DFT results

Q: What does r²SCAN give for In on Si's site near the interface of amorphous SiO2 on amorphous InGaZnO4 (0.2 Å into the amorphous SiO2 from interface 1, at a site bonded to 4 O) (remark: one site in one model; the same calculation in HSE06 missed its lab check)?
A: The ε(0/-1) − E$_{VBM}$, a-InGaZnO$_4$ is 0.36 eV.